Calculated properties

Compound, Space group, Functional, Result
Fe₂CrBr₈, No. 8, r2SCAN+U+rVV10, cell volume per atom 29.3 Å³/atom
Ti₈V₂Ir, No. 12, r2SCAN, resistivity–mean free path product along the worst axis 26.0 ×10⁻¹⁶ Ω m²